DFT results

* Te2SO7 [Pmn2_1, no. 31]: r2SCAN and r2SCAN+rVV10 refractive indices for light polarised (along a) 1.970, refractive indices for light polarised (along b) 1.943, refractive indices for light polarised (along c) 1.966
* BaSrY4O8 [Pmc2_1, no. 26]: r2SCAN refractive indices for light polarised (along a) 2.002, refractive indices for light polarised (along b) 1.979, refractive indices for light polarised (along c) 1.964
* Sr3Ga3TaSi2O14 [P321]: r2SCAN refractive indices for light polarised (across c) 1.776, refractive indices for light polarised (along c) 1.835
* chalcopyrite MgSiP2: r2SCAN refractive indices for light polarised (across c) 2.760, refractive indices for light polarised (along c) 2.815
* AgBi2SbS6 [R3, no. 146]: r2SCAN refractive indices for light polarised (across c) 3.367, refractive indices for light polarised (along c) 3.182
* SrAu2SiSe4 [I222, no. 23]: r2SCAN and r2SCAN+rVV10 refractive indices for light polarised (along a) 2.803, refractive indices for light polarised (along b) 2.432, refractive indices for light polarised (along c) 2.627
* Ag3SnF7 [Cm, no. 8]: r2SCAN refractive indices for light polarised (at θ = 74° from z and φ = 180° from x) 1.703, refractive indices for light polarised (at θ = 16° from z and φ = 0° from x) 1.706, refractive indices for light polarised (along b) 1.709
* SrB2Se6 [Cmc2_1, no. 36]: r2SCAN refractive indices for light polarised (along a) 2.594, refractive indices for light polarised (along b) 2.317, refractive indices for light polarised (along c) 2.205
* Nd(HCO2)3 [R3m, no. 160]: r2SCAN refractive indices for light polarised (across c) 1.716, refractive indices for light polarised (along c) 1.700
* Ca2CdP2 [Cmc21]: r2SCAN refractive indices for light polarised (along a) 2.890, refractive indices for light polarised (along b) 2.905, refractive indices for light polarised (along c) 2.851
* Sr5(BO3)3Cl [C2221]: r2SCAN refractive indices for light polarised (along a) 1.725, refractive indices for light polarised (along b) 1.708, refractive indices for light polarised (along c) 1.702
* AgTaWO6 [R3]: r2SCAN refractive indices for light polarised (across c) 2.422, refractive indices for light polarised (along c) 2.327